DFT results

formula & symmetry & system & theory & remark & result \\
\hline
(01-13) Al2Ti4N3 surface & P-3m1 & - & r2SCAN meta-GGA & - & electron work function 3.4 eV \\
SiI3 & Pnma & interstitial H atom & r²SCAN+rVV10, against HSE06's band edges & - & trap depth of the deepest defect level, relative to the nearest band edge 1.66 eV; donor level below the CBM 1.99 eV; acceptor charge transition level referenced to the VBM 1.66 eV; E_f(H_i⁺, EF = E_VBM) 0.60 eV \\
(11-20) Hf5InSb3 surface & P6_3/mcm & - & r2SCAN meta-GGA & - & electron work function 3.8 eV \\
(100) FeSi-type RuSi surface & P2_13 & - & the study of adsorption in BEEF-vdW (on RPBE's structures) & - & BEEF-vdW ensemble uncertainty in the H adsorption energy 0.07 eV \\
TaSi38BC40 & Pmm2 & - & r²SCAN+rVV10 & - & total magnetic moment per atom 0.0 Bohr magnetons per atom \\
Ti7Sn16OsO48 & Cmmm & - & HSE06 hybrid DFT & - & theoretical bandgap energy 2.1 eV \\
(021) La23TcO25(O2)11F surface & Pm & - & r2SCAN meta-GGA & may be polar & specific surface energy 0.7 J/m2 \\
Th2GeTe & R-3m & - & r2SCAN meta-GGA & - & total magnetic moment per atom 0.0 Bohr magnetons per atom \\